Computed values

Compound & Symmetry & Case & Functional & Remark & Result \\
\hline
ZnCuBa$_{2}$ & P6$_{3}$/mmc & - & HISS & - & density of states N(E) averaged over approximately E$_{F}$ ± 0.2 eV 0.725 states/eV per atom \\
InAuLa & - & (001) slab, about 12 Å thick (on the ordered crystal's own axes) & AM05 & - & density of states N(E) averaged over approximately E$_{F}$ ± 0.2 eV 0.754 states/eV per atom \\
GdPt2In & - & (10-10) film, about 8 Å thick, with La for the outermost Gd & r2SCAN meta-GGA & - & density of states N(E) averaged over approximately E$_{F}$ ± 0.2 eV 0.461 states/eV per atom; spin polarisation in the vicinity of the Fermi level 4.10 %; maximum spin magnetic moment on a single atom 6.813 μB \\
Pd$_{2}$SrSb$_{2}$ & P4/nmm & (100) surface plane, 11.6 Å film & GGA-PBEsol & - & density of states N(E) averaged over approximately E$_{F}$ ± 0.2 eV 0.490 states/eV per atom \\
Rh2NiGa3 & P4/mmm & (101) surface, 11.3 Å film & SG4 & - & density of states N(E) averaged over approximately E$_{F}$ ± 0.2 eV 0.621 states/eV per atom \\
Mo$_{2}$VNb & Fm$\bar{3}$m & (110) surface plane, 4.4 Å film & HISS+SOC & - & density of states N(E) averaged over approximately E$_{F}$ ± 0.2 eV 0.729 states/eV per atom \\
Ag$_{2}$AuLa$_{6}$ & P$\bar{3}$m1 & (10$\bar{1}$1) surface plane, 8.5 Å film & DFT-LDA & - & density of states N(E) averaged over approximately E$_{F}$ ± 0.2 eV 1.394 states/eV per atom \\
AlMoNbTi & P4mm & (110) surface plane, 4.6 Å film & r2SCAN meta-GGA & - & density of states N(E) averaged over approximately E$_{F}$ ± 0.2 eV 1.163 states/eV per atom \\
Al$_{2}$Ni$_{2}$Co & R$\bar{3}$m & - & r2SCAN meta-GGA & - & density of states N(E) averaged over approximately E$_{F}$ ± 0.2 eV 0.563 states/eV per atom; spin polarisation in the vicinity of the Fermi level 3.29 %; maximum spin magnetic moment on a single atom 1.381 μB \\
IrTaCa & P4/nmm & (101) surface plane, 11.2 Å film & r2SCAN meta-GGA & - & density of states N(E) averaged over approximately E$_{F}$ ± 0.2 eV 0.870 states/eV per atom \\
MgSc2B6 & P6/mmm & (10-10) surface, 9.3 Å film & mBEEF & - & density of states N(E) averaged over approximately E$_{F}$ ± 0.2 eV 0.233 states/eV per atom \\
Cu$_{4}$Pt$_{3}$ & I4/mmm & (101) surface plane, 8.2 Å film & HSEsol & - & density of states N(E) averaged over approximately E$_{F}$ ± 0.2 eV 0.441 states/eV per atom \\
CdSnAsSb & R3m & - & optB86b-vdW & - & density of states N(E) averaged over approximately E$_{F}$ ± 0.2 eV 0.083 states/eV per atom \\
Bi$_{2}$AsS & R$\bar{3}$m & (11$\bar{2}$0) surface plane, 4.0 Å film & HSE06 hybrid DFT & - & density of states N(E) averaged over approximately E$_{F}$ ± 0.2 eV 0.331 states/eV per atom \\
RuSrP & P4/nmm & (100) surface plane, 8.0 Å film & GGA-PBEsol & - & density of states N(E) averaged over approximately E$_{F}$ ± 0.2 eV 0.839 states/eV per atom \\
NiPd$_{2}$F$_{8}$ & C2/m & (100) surface plane, 8.9 Å film & GGA-PBEsol & not the ground state & density of states N(E) averaged over approximately E$_{F}$ ± 0.2 eV 0.384 states/eV per atom; maximum spin magnetic moment on a single atom 0.838 μB \\